Computed values

orthorhombic AgFeF4 (space group Pmna) was studied in r²SCAN+U, where its band-gap shift per unit pressure equals -53.1 meV/GPa, its calculated volume deformation potential of the band gap aV equals 3.16 eV, its calculated slope of the minimum direct gap vs. ln(V/V0) equals 3.05 eV, its logarithmic volume derivative of the magnetic moment equals 0.02 and its bulk modulus (K) equals 59.6 GPa.
Within r2SCAN, Th2OsAg (space group P21/m) is found to have a real part of the dielectric constant at a wavelength of 633 nm of 0.58 and an imaginary part of the dielectric function at 633 nm of 20.
Within r2SCAN, tetragonal Ni5GeSb (space group P4/mmm) is found to have a density of states at the Fermi level with spin-orbit coupling of 0.55 per eV per atom.
triclinic Hg2RhF8 (space group P-1) was studied in r2SCAN, where its fully spin-polarised energy range at the top of the valence band equals 0.28 eV and its energy of the other spin channel's band edge above the conduction band minimum equals 1.35 eV.